Simulation summary

Compound; Space group; Method; Calculated E_g [eV]; experimental value
anorpiment (As2S3); -; G0W0 with spin-orbit coupling; 2.98; As2S3 (amorphous): optical gap 2.32 eV (298 K, Tauc gap)
CaSb4Te7; P-3m1; hybrid DFT (HSE06); 0.46; -
Mo31SbO48; R3, No. 146; r2SCAN+U; 2.71; -
CaMg3O4; Cmmm, No. 65; DD-RSH-CAM; 7.56; -